Computed values

According to HSE06, AcMo(PO4)2 (P-3) has a theoretical E_gap of 4.0 eV.
At the r2SCAN+rVV10 level, Na₂LiPbBr₅ (Cmc2₁) shows an energy above hull (E_hull) of 60 meV/atom, a cohesion energy of 3.08 eV/atom, a ρ_calc of 4.18 g/cm^3 and an energy of formation including the spin-orbit interaction of -1.444 eV/atom.
At the r²SCAN level, Sc12Ni5Sb (Immm) shows a Sb 5p electron count per atom (filled states) of 4.1 and a centre of gravity of the occupied Sb 5p states with respect to the Fermi energy of -3.52 eV.
At the r2SCAN+rVV10 level, RbCaRuCl6 (P312) shows a Curie–Weiss temperature of -3.8 K.
At the r2SCAN+rVV10 level, BaTcO₄Br (C2/m) shows a Ba 5p electron count per atom (filled states) of 5.9, a Ba 5p-band center vs. VBM (occupied states) of -11.48 eV, a Tc 4d electron count per atom (filled states) of 4.2, a Tc 4d-band center vs. VBM (occupied states) of -6.43 eV, an O 2p electron count per atom (filled states) of 4.7 and an O 2p-band center vs. VBM (occupied states) of -4.12 eV.
At the r²SCAN level, Ta₂Ru₅B₂As (P4/mbm) shows a Ta 5d electron count per atom (filled states) of 3.7, a centre of gravity of the occupied Ta 5d states with respect to the Fermi energy of -3.27 eV, a Ru 4d electron count per atom (filled states) of 7.2, a centre of gravity of the occupied Ru 4d states with respect to the Fermi energy of -3.46 eV, a B 2p electron count per atom (filled states) of 2.5 and a centre of gravity of the occupied B 2p states with respect to the Fermi energy of -4.99 eV.
According to r²SCAN, TaNi₂Pd (I4/mmm) has a partial DOS of Ta 5d states at E_F per eV and Ta atom of 0.50, a partial DOS of Ni 3d states at E_F per eV and Ni atom of 0.22 and a partial DOS of Pd 4d states at E_F per eV and Pd atom of 0.16.
According to r2SCAN+U, LaCuMgFeO₆ (Pc) has an E_f of -2.1 eV/atom.
According to r²SCAN, normal spinel Mg2SnO4 (Fd-3m) has a principal component of the electric field gradient at the magnesium site of 0.103 ×10²¹ V/m², a quadrupole asymmetry parameter for magnesium of 0.00, a magnitude of the Mg quadrupole coupling constant of 0.495 MHz, a highest nuclear quadrupole resonance frequency of magnesium of 0.148 MHz, a principal component of the electric field gradient at the tin site of 0.00 ×10²¹ V/m² and a principal component of the electric field gradient at the oxygen site of 9.60 ×10²¹ V/m².
According to r2SCAN+rVV10, C16H16O14U (P-1) has a mean atoms-in-molecules (AIM) charge on U of 3.09 e, a mean atoms-in-molecules (AIM) charge on H of 0.44 e, a mean atoms-in-molecules (AIM) charge on C of 0.41 e and a mean atoms-in-molecules (AIM) charge on O of -1.19 e.
At the r²SCAN level, β-USi₂ shows an absorptive part of the interband relative permittivity at 3 eV of 15 and an absorptive part of the interband relative permittivity at 5 eV of 14.
At the r²SCAN level, BiHfZrO₆ (Cmm2) shows a mean atoms-in-molecules (AIM) charge on Bi of 2.34 e, a mean atoms-in-molecules (AIM) charge on Hf of 2.74 e, a mean atoms-in-molecules (AIM) charge on Zr of 2.70 e and a mean atoms-in-molecules (AIM) charge on O of -1.30 e.
According to r2SCAN+rVV10, K2Ag2HgCl6 (C2/m) has an electron effective mass for density of states calculations of 0.63 m_e, an effective density of states at the conduction band edge at room temperature of 1.3e+19 cm⁻³, an energy of the next conduction band above the lowest one of 2.08 eV, a hole effective mass of 3.7 m_e, a m_h* (DOS) of 5.2 m_e and a VB effective density of states at room temperature of 3e+20 cm⁻³.
At the r²SCAN level, SrMg₂Au₂ (P4/mmm) shows a bare intraband plasma frequency ħω_p of 6.22 eV, an unscreened plasma energy (minimum over polarisation directions) of 5.80 eV, a lowest-energy plasmon of 8.09 eV, a plasmonic quality factor −ε_1/ε_2 at 633 nm of 2.1, an absorptance averaged over the solar spectrum in the opaque limit of 19 % and a daylight transmission at 10 nm thickness of 42 %.
At the r2SCAN+rVV10 level, Cr₂Se₉ (C2/c) shows an energy above hull (E_hull) of 158 meV/atom, a cohesion energy of 3.11 eV/atom and a ρ_calc of 4.91 g/cm^3.
At the r²SCAN level, ScNi₄Rh (F4̄3m) shows a mean atoms-in-molecules (AIM) charge on Sc of 1.63 e, a mean atoms-in-molecules (AIM) charge on Ni of -0.27 e and a mean atoms-in-molecules (AIM) charge on Rh of -0.57 e.